First-principles data

Compound; Symmetry; Case; Method; Remark; Result
Sc3AsTe2 (010); C2/c; 12.0-Å-thick slab; HSE06 hybrid DFT; -; mean density of states in a window of roughly ±0.2 eV centred on EF 0.478 states/eV per atom
SrCa2Zn2; -; (100)-oriented slab, ≈9-Å-thick layer with the outermost Ca substituted by Li, indices in the ordered crystal's lattice basis; r2SCAN meta-GGA; -; mean density of states in a window of roughly ±0.2 eV centred on EF 0.677 states/eV per atom
Mo3RuCo2Si3; P3m1; -; DFT (PBEsol); -; mean density of states in a window of roughly ±0.2 eV centred on EF 0.664 states/eV per atom
CaMgBi; -; (100)-oriented slab, ≈9-Å-thick layer with the outermost Ca substituted by Ba, indices in the ordered crystal's lattice basis; DFT (PBEsol); -; mean density of states in a window of roughly ±0.2 eV centred on EF 0.503 states/eV per atom
AgCu4; C2/m; -; r2SCAN+D3(BJ)-ATM; -; mean density of states in a window of roughly ±0.2 eV centred on EF 0.279 states/eV per atom
Ge3O4; -; (010)-oriented slab, approx. thickness 12 Å, Se instead of the outermost O; vdW-DF-C09; -; mean density of states in a window of roughly ±0.2 eV centred on EF 0.076 states/eV per atom
Ta2CSb2; R-3m; two-dimensional crystal, 1L; HSE06+D3(BJ); -; mean density of states in a window of roughly ±0.2 eV centred on EF 0.322 states/eV per atom
Ru2CoNi (11-20); R-3m; 7.8-Å-thick slab; DFT (PBEsol); -; "mean density of states in a window of roughly ±0.2 eV centred on EF 1.531 states/eV per atom; spin polarisation of the electronic states near the Fermi level -5.27 %; largest local magnetic moment (spin contribution) 1.587 μB"
ordered Ba0.5Sr0.5 (10-10); P-3m1; 14.7-Å-thick slab; HSE06 hybrid DFT; -; mean density of states in a window of roughly ±0.2 eV centred on EF 1.311 states/eV per atom
Y2ScGe2 (100); P4/mbm; 3.6-Å-thick slab; r2SCAN+SOC; -; mean density of states in a window of roughly ±0.2 eV centred on EF 1.452 states/eV per atom
Ti4C (10-11); R-3m; 5.1-Å-thick slab; vdW-DF-cx; -; mean density of states in a window of roughly ±0.2 eV centred on EF 1.267 states/eV per atom
Y2InN (110); Cmcm; 10.3-Å-thick slab; DFT (PBEsol); -; mean density of states in a window of roughly ±0.2 eV centred on EF 0.630 states/eV per atom
BaSr2Ca4; P3m1; (11-20) surface, 10.0 Å film; r2SCAN meta-GGA; -; mean density of states in a window of roughly ±0.2 eV centred on EF 1.349 states/eV per atom
RuFeIrSi (110); F-43m; 8.3-Å-thick slab; r2SCAN meta-GGA; -; "mean density of states in a window of roughly ±0.2 eV centred on EF 0.471 states/eV per atom; spin polarisation of the electronic states near the Fermi level 19.85 %; largest local magnetic moment (spin contribution) 3.432 μB"
Ta3Mo; -; (100)-oriented slab, approximately 9 Å thick, {110} in cubic notation, with chromium replacing the outermost molybdenum; HSE06 hybrid DFT; -; mean density of states in a window of roughly ±0.2 eV centred on EF 0.670 states/eV per atom
Nb3B4 (100); Immm; 6.3-Å-thick slab; HSE06 hybrid DFT; -; mean density of states in a window of roughly ±0.2 eV centred on EF 0.286 states/eV per atom
TaSn2S2Se4; C2/m; two-dimensional crystal, 1L; r2SCAN+D3(BJ); -; mean density of states in a window of roughly ±0.2 eV centred on EF 0.167 states/eV per atom
PdAu2Al6 (100); Immm; 8.5-Å-thick slab; r2SCAN meta-GGA; -; mean density of states in a window of roughly ±0.2 eV centred on EF 0.420 states/eV per atom
CoAu3Al6; P3m1; (11-20) surface, 4.2 Å film; BEEF-vdW; -; mean density of states in a window of roughly ±0.2 eV centred on EF 0.518 states/eV per atom
SrScPd2Al; I-4m2; -; HSE12s+SOC; -; mean density of states in a window of roughly ±0.2 eV centred on EF 0.532 states/eV per atom
Mg2NiGa3 (010); Cmcm; 12.7-Å-thick slab; r2SCAN meta-GGA; -; mean density of states in a window of roughly ±0.2 eV centred on EF 0.394 states/eV per atom
Ca4Pt3Ag; R-3m; -; HSE06 hybrid DFT; -; mean density of states in a window of roughly ±0.2 eV centred on EF 0.206 states/eV per atom
ScSeS (100); P21; 11.0-Å-thick slab; WC; doubtful: the cell's symmetry or starting geometry may have kept it from a lower structure; mean density of states in a window of roughly ±0.2 eV centred on EF 0.078 states/eV per atom
Pt7AlGe2 (100); I4/mmm; 7.9-Å-thick slab; HSE06 hybrid DFT; -; mean density of states in a window of roughly ±0.2 eV centred on EF 0.366 states/eV per atom
YAgAl4Ge2 (11-20); R-3m; 8.4-Å-thick slab; HISS; -; mean density of states in a window of roughly ±0.2 eV centred on EF 0.245 states/eV per atom
CaNi2Ga; P63/mmc; -; vdW-DF3-opt1; -; mean density of states in a window of roughly ±0.2 eV centred on EF 0.616 states/eV per atom
Hf3IrAl3Si2; P-62m; -; r2SCAN+D3(BJ); -; mean density of states in a window of roughly ±0.2 eV centred on EF 0.522 states/eV per atom
Hf2NiP (010); P21/m; 7.1-Å-thick slab; DFT-LDA; -; mean density of states in a window of roughly ±0.2 eV centred on EF 0.808 states/eV per atom
HfNb2MoC4; C2/m; -; BEEF-vdW; -; mean density of states in a window of roughly ±0.2 eV centred on EF 0.436 states/eV per atom
Ti3PdAl2 (100); Cmmm; 9.5-Å-thick slab; r2SCAN meta-GGA; -; mean density of states in a window of roughly ±0.2 eV centred on EF 1.190 states/eV per atom
Ti5Sb3 (101); I4/mcm; 7.2-Å-thick slab; HSE06 hybrid DFT; -; mean density of states in a window of roughly ±0.2 eV centred on EF 0.509 states/eV per atom
Nb4GeC2Sb (11-20); P-6m2; 8.2-Å-thick slab; vdW-DF2; -; mean density of states in a window of roughly ±0.2 eV centred on EF 0.710 states/eV per atom